- SrCl4 (P-1), (100) surface, 15.3 Å film: PBEsol+D3(BJ) (remark: doubtful: it includes the strain energy of another functional's geometry) surface energy 0.28 J/m2